At the HSE06 hybrid DFT level, a vacancy on the Ge site near the interface of SiO2 and relaxed Si0.25Ge0.75 (001) (d_int = 4.7 Å in Si0.25Ge0.75 (interface #2), 1NN shell: 3 Ge, 1 Si) (remark: one site in one model; includes a wider rearrangement of the stack; not converged with the cell's size; a broken-symmetry spin state; this method missed its lab check) shows a trap energy E_T − E_v in Si0.25Ge0.75 band-edge reference, vertical transition -1 → -2 of 0.79 eV, a reorganization energy in the final charge state, q = -1 → -2 of 0.20 eV, a trap energy E_T − E_v in Si0.25Ge0.75 band-edge reference, vertical transition -2 → -1 of 0.44 eV, a reorganization energy in the final charge state, q = -2 → -1 of 0.15 eV and a configuration-coordinate difference ΔQ between the -1 and -2 charge states of 5.4 amu^½ Å.
According to r2SCAN meta-GGA, interstitial O near the interface of SiO2 on Si0.5Ge0.5(001) strained to Si (1.7 Å into the Si0.5Ge0.5 from interface 1, bonded to 2 Si at charge 0, bonded to 3 Si at charge -2, Fermi level at the VBM of Si0.5Ge0.5, against O2 molecules) (remark: one site in one model; its depth differs with its charge; not checked against measurements) has a formation energy (q = -1) of -0.48 eV and a formation energy (q = -2) of -0.15 eV.
At the HSE06 hybrid DFT level, the La_Zr–N_O center in HfZrO4 (HZO) [Pc] (polar orthorhombic phase, Hf and Zr in alternate (001) planes, charge +1, spin 1/2, on the O site with 2 Hf and 2 Zr at a mean 2.19 Å, about C1 symmetry, nucleus: O with 2 Hf at 2.15 to 2.36 Å and 2 Zr at 2.20 to 2.36 Å, 2.54 Å from the atom with the most spin) shows a ¹⁷O isotropic hyperfine coupling constant of -16.8 MHz, an anisotropic ¹⁷O hyperfine coupling constant b (A∥ = a + 2b) of -7.18 MHz, a ¹⁷O quadrupole coupling constant of -0.58 MHz, a η_EFG of 0.32, a local spin population from Voronoi analysis of 0.041 electrons and a local s-channel spin population (PAW-sphere projection) of 0.002 electrons.
At the r²SCAN on HSE06 geometries level, interstitial Rh in monoclinic HfO2 [P21/c] (charge +2, spin 1/2, about Ci symmetry, nucleus: O with 1 Rh at 2.01 Å and 3 Hf at 2.16 to 2.19 Å, 2.01 Å from the atom with the most spin, mean of 2 alike) (remark: in a test radical the isotropic part was over 25% off the all-electron value) shows a ¹⁷O isotropic hyperfine coupling constant of -2.48 MHz and an anisotropic ¹⁷O hyperfine coupling constant b (A∥ = a + 2b) of -0.71 MHz.
According to rev-vdW-DF2, the reaction CHCHCCH* + O* → CHCCHC* + OH* on the Ir(100) surface has a TS C···H distance (bond cleavage) of 1.38 Å, a transition-state H–O distance for the bond being formed of 1.23 Å, an abs(ν_imag) at the TS, rigid slab of 1420 1/cm, a net atomic Bader charges summed over the adsorbate in the transition state of -1.19 e and a zero-point energy correction to the forward activation energy of -0.12 eV.
At the HSE06 hybrid DFT level, the C_O–S_O center in alpha-quartz silica [P3221] (lowest-energy configuration for each charge state) (remark: not checked against measurements) shows a (+1/0) CTL above the VBM of 3.53 eV, a shift per unit pressure of the (+1/0) defect level measured from the valence band edge, E_T − E_V of 55 meV/GPa and a pressure derivative of the (+1/0) level depth below the conduction-band minimum of 51 meV/GPa.
According to ωB97M-V/C-PCM//B3LYP-D4, NH3-assisted aqueous H2O2 oxidation of Si-H in the Si(OSiH3)(SiH3)2-H model cluster of native silicon oxide (stepwise oxidation by 1 molar preassociated etchant with 3 added explicit waters) (remark: this method missed its lab check; probably too high, as this functional overestimates saddles with a long O-O bond) has a relative Gibbs energy of TS2 at 25 °C (forming H-O, breaking Si-H and O-O, transferring H, separated reactants = 0) of 83.8 kJ/mol.
At the HSE06 hybrid DFT level, Re_Al in sapphire (alumina) (charge +1, spin 3/2, about C3 symmetry, nucleus: O with 4 Al at 1.82 to 1.98 Å, 3.85 Å from the atom with the most spin, mean of 3 alike) shows an oxygen-17 hyperfine interaction tensor eigenvalue closest to zero of -0.79 MHz, an intermediate-magnitude principal value of the ¹⁷O hyperfine tensor of -0.84 MHz, a ¹⁷O HFC principal value A_ii (greatest in magnitude) of -1.79 MHz and a core contribution to the ¹⁷O Fermi contact term of 0.11 MHz.
According to rev-vdW-DF2, the reaction NiCp2(g) + SiCl4(g) + 3 H2(g) → NiSi(s) + 2 CpH(g) + 4 HCl(g) (remark: this method missed its lab check, putting depositions too far uphill) has a reaction energy (electronic) of 1.03 eV, a Gibbs free energy of reaction at 200 °C and 1 bar partial pressure of each gas of 0.26 eV, a Gibbs free energy of reaction at 300 °C and 1 bar partial pressure of each gas of 0.07 eV and a Gibbs free energy of reaction at 400 °C and 1 bar partial pressure of each gas of -0.11 eV.
According to RPBE//r²SCAN+rVV10, the ligand transfer Cl* + Zn(C2H5)2 → C2H5* + ZnCl(C2H5), which hands C2H5 to a top Cu atom (originally bonded to 3 Cl) on (110) facet of CuCl (A = 1.60 nm² per surface cell) (remark: r2SCAN+rVV10 missed its lab check on barriers; other bonds change too; the product has a lower form; the saddle may be that of another motion; the whole slab distorted, so it may not be the real surface) has an effective barrier including desorption, defined as the largest rise from any state to a later state of 1.10 eV.
At the r²SCAN on HSE06 geometries level, the Cl_O–Ga_Zr center in monoclinic zirconia [P21/c] (charge -1, spin 1/2, on the O site with 3 Zr at a mean 2.09 Å, about C1 symmetry, nucleus: Zr with 7 O at 2.05 to 2.30 Å, 3.29 Å from the atom with the most spin) (remark: this charge is never the stable one) shows a local spin population from Voronoi analysis of 0.042 electrons.
At the LAK on r²SCAN geometries level, an O atom (bonded to 3 In and 1 Zn; 2.54 Å from the defect) at an O vacancy holding two H (charge +2; as one H on metal and a hydroxyl; the missing O was bonded to 3 In and 1 Zn; nearest metals Zn at 1.8 Å, In at 2.2 Å, In at 2.3 Å, In at 2.8 Å and In at 3.0 Å) in amorphous In-Zn mixed oxide with a molar In-to-Zn ratio of 1:1 (remark: such values missed their lab check; a learned potential made the glass; the sign means little, as η is near 1) shows a ¹⁷O NMR quadrupolar coupling parameter C_Q of 1.54 MHz.
At the ωB97M-V/SMD//B3LYP-D4 level, the aqueous reaction with reactants NH2OH and SiH3(GeH3) and products SiH3(ONH2) and GeH4 (un-ionized molecules at 1 M in pure water, without explicit solvation) (remark: checked against only a few measurements) shows a Gibbs free energy change for the reaction at 25 °C of -58.5 kJ/mol and an electronic energy change of the reaction of -55.0 kJ/mol.
According to G0W0@ωB97X-D3(BJ)//ωB97X-D3(BJ), gaseous AlMe(O2CH) (name: (formato)(methyl)aluminium) (remark: not checked against measurements) has a BE of occupied level 13 (levels counted from the highest, degeneracies grouped) of 31.4 eV and a BE of occupied level 14 (levels counted from the highest, degeneracies grouped) of 34.7 eV.
At the r²SCAN+rVV10 with HSE06 band edges level, Nb on Al's site in GaAlSb2 [P-4m2] (an ordered alloy) (remark: spin-orbit coupling matters here, and is left out; less sure for a partly filled d or f shell; a charge may not be stable) shows a (+1/0) CTL above the VBM of 0.10 eV and a donor ionization energy (+1/0) of 0.99 eV.
At the RPBE level, F at the Σ17 (410)[001] symmetric tilt CSL boundary in fcc Cu (areal solute density 1.26 atoms/nm²) (remark: the same calculation in r2SCAN missed its lab check) shows a min. E_seg, E(most stable segregation site) − E(most stable site in bulk Cu) of -1.00 eV.
At the harmonic transition-state theory on r²SCAN+rVV10//rev-vdW-DF2 level, the reaction AlH(N(CH3)2)2* → Al(N(CH3)2)2* + H* on Al-terminated Ni2Al3(10-11) (remark: the same calculation in rev-vdW-DF2 missed its lab check on barriers) shows a log10(k_1/s⁻¹), forward step, T = 200 °C of 3.1, a log10(k_1/s⁻¹), forward step, T = 300 °C of 5.0, a log10(k_1/s⁻¹), forward step, T = 400 °C of 6.2, a log10(k_rev/s⁻¹) at 300 °C, per site at unit coverages of 7.2 and a base-10 logarithm of the reactive sticking coefficient at 300 °C of 0.0.
According to r²SCAN-D4//ωB97X-D3(BJ), the gas-phase oxidative addition of GeH4 to Ru(CO)3 to form RuH(GeH3)(CO)3 (remark: the same calculation in ωB97M-V missed its lab check on activation energies) has a 298 K enthalpy of the transition structure for elementary step 2 of 2 on the singlet PES relative to infinitely separated reactants of -124.7 kJ/mol.
At the r2SCAN meta-GGA level, an O atom (bonded to 1 Ga and 3 Zn; 2.95 Å from the defect) at an O vacancy (charge +2; the missing O was bonded to 1 Ga and 3 Zn; nearest metals Zn at 2.3 Å, Zn at 2.4 Å, Zn at 2.5 Å, Ga at 3.1 Å and Zn at 3.4 Å) in amorphous Ga-Zn mixed oxide with a molar Ga-to-Zn ratio of 1:5 (remark: not checked against measurements; a learned potential made the glass; includes a lasting rearrangement of the glass; without the cell's charged background, about 0.2 eV higher per unit of positive charge; with the core hole its sign may differ) shows an O 1s XPS binding energy shift (initial-state approximation) referenced to the mean of all O sites in the defect-free film of 0.45 eV and an initial-state O 1s core-level binding energy shift relative to the same atom in the defect-free structure of 0.26 eV.
According to rev-vdW-DF2, the surface reaction CH3CH2I* → C2H5* + I* over Mo(110) in the presence of 2.3 adsorbed acac groups per nm² (1.75 nm² cell, acac: acetylacetonate) (remark: this method missed its lab check on clean surfaces' barriers; the layer rearranges into a higher form than its reference, and a lower one may exist; the layer has a lower arrangement that the search missed) has a transition-state energy relative to the separately adsorbed products of 2.74 eV.
According to PW6B95-D3(BJ)//ωB97X-D3(BJ), the gas-phase silylation Ir(EtCp)(CO)2 + SiH4 → Ir(SiH3)(CO)2 + EtCpH (EtCpH: 1-ethylcyclopentadiene) (remark: not checked against measurements) has a 298 K enthalpy of the transition structure for elementary step 1 of 2 on the singlet PES relative to infinitely separated reactants of 118.2 kJ/mol.
According to HSE06-D3(BJ) on r²SCAN+rVV10 geometries, an isolated C atom on unsupported graphene containing an SW(55-77) defect (remark: barely checked against measurements; bonds of the sheet break open; new bonds form within the sheet) has a lowest-energy-site energy relative to adsorption on the pristine layer of -5.48 eV.
At the HSE06 on r²SCAN+rVV10 geometries level, Ce-doped antipolar orthorhombic Pbca Hf0.5Zr0.5O2 with 6.25% of the cation sites occupied by Ce (in-plane lattice fixed to the polar phase's (001) plane at +3% biaxial strain, most stable orientation of this phase, one Hf15Zr15Ce2O64 special quasirandom structure) (remark: not checked against measurements) shows a computed E_gap (counting any defect levels) of 3.95 eV.
According to harmonic transition-state theory on RPBE//rev-vdW-DF2, the reaction Al(C2H5)Cl* → Al(C2H5)* + Cl* on Al/Cu-terminated η2-CuAl(001) (axes b < c < a) has a log10(k_1/s⁻¹), forward step, T = 200 °C of 7.4, a log10(k_1/s⁻¹), forward step, T = 300 °C of 8.3, a log10(k_1/s⁻¹), forward step, T = 400 °C of 8.9 and a log10(k_rev/s⁻¹) at 300 °C, per site at unit coverages of 7.3.